Computed values

HSE06 predicts that O vacancy in a-Ga2O3 (32 sampled electron trap sites, EF at the CBM) (remark: a learned potential made the glass; not checked against measurements) has a proportion of sites with equilibrium charge state +2 of 6 %.